When orthorhombic InAuO (space group Cmme) (at 6 GPa) is calculated with r2SCAN meta-GGA, the density of states within about 0.2 eV of the Fermi level is 0.089 states/eV per atom.